First-principles data

ScBiAl2O6 (space group R3, No. 146), (0001) biaxial strain, ε = +1% by DFT (PBE) -> strain normal to the (0001) plane -0.582 %
beta-Nb3Br8, (0001) biaxial strain, ε = +1% by PBE+D3(BJ) -> strain normal to the (0001) plane -0.420 %
AlInO3 (space group R3c, No. 161), (0001) biaxial strain, ε = +1.6% by DFT (PBEsol) -> strain normal to the (0001) plane -1.144 %
MoWRu4Co2 (space group P-6m2, No. 187), (0001) biaxial strain, ε = +1% by DFT (PBE) -> strain normal to the (0001) plane -0.689 %
CrFeO3 (space group R3c, No. 161), (0001) biaxial strain, ε = -1% by DFT (PBE) -> strain normal to the (0001) plane 0.972 %
Co9Cu5 (space group P3m1, No. 156), (0001) biaxial strain, ε = -2.4% by DFT (PBEsol) -> strain normal to the (0001) plane 1.566 %
Hf3V2Se10 (space group P-3m1, No. 164), (0001) biaxial strain, ε = -1.5% by PBE+D3(BJ) -> strain normal to the (0001) plane 0.813 %
WMoS4 (space group P-6m2), -2% biaxial strain in the (0001) plane by PBE+D3(BJ) -> strain normal to the (0001) plane 0.671 %
ZrSiC2 (space group P63mc, No. 186), (0001) biaxial strain, ε = -2.4% by DFT (PBEsol) -> strain normal to the (0001) plane 1.269 %
Sc2TaNbSe6 (space group R3, No. 146), (0001) biaxial strain, ε = +3% by DFT (PBE) -> strain normal to the (0001) plane -2.396 %
Ag3As (space group P63cm, No. 185), (0001) biaxial strain, ε = +3% by DFT (PBEsol) -> strain normal to the (0001) plane -2.846 %
LaLuAl2O6 (space group R32, No. 155), (0001) biaxial strain, ε = +2.4% by DFT (r2SCAN) -> strain normal to the (0001) plane -1.083 %